[HISS] AuIn2Ni3 (#191): density of electronic states g(E) within roughly 0.2 eV on either side of the Fermi level = 0.430 states/eV per atom
[DFT (PBEsol)] Al2AsSb (#156): ΔEf = -0.23 eV/atom
[hybrid DFT (HSE06)] Cd2MgS3 (P63mc) (remark: without LO-TO splitting): highest-frequency Γ mode without LO–TO splitting = 386 cm⁻¹
[GAM] NbLaBa2O6 (#148), (0001) biaxial strain, ε = +0.8%: one-third of the trace of the high-frequency dielectric tensor = 4.814, directionally averaged long-wavelength refractive index = 2.194, optical birefringence (extraordinary minus ordinary) = -0.026
[DFT (PBEsol)] spinel cadmium gallate: static relative permittivity = 11.8
[DFT (PBEsol)] LuFCl2 (#15) (remark: without LO-TO splitting): highest-frequency Γ mode without LO–TO splitting = 479 cm⁻¹
[PBEsol+D3(BJ)] Cs2AgAs (Cmcm): average volume per atom = 32.6 A^3/atom
[hybrid DFT (HSE06)] ZnSnPb2Se4 (#6): theoretical minimum direct energy gap = 2.052 eV
[DFT (r2SCAN)] Zr2CuAs4 (P-4m2), -1.5% biaxial strain in the (001) plane: average volume per atom = 18.3 A^3/atom
[TASK] PbSnGe4S2Te4 (#8) (remark: doubtful): electron band mass = 0.15 mₑ
[hybrid DFT (HSE06)] MoHf2SiC4 (#156), +1.5% uniaxial deformation along [1-100]: theoretical energy gap = 0.00 eV
[DFT (PBEsol)] SrRaF2 (#166): C13 = 22.95 GPa, C33 = 56.49 GPa, C44 = 15.94 GPa, Poisson's ratio (Hill) = 0.313, polycrystalline longitudinal sound velocity = 3.309 km/s, transverse acoustic velocity vT in polycrystalline form = 1.726 km/s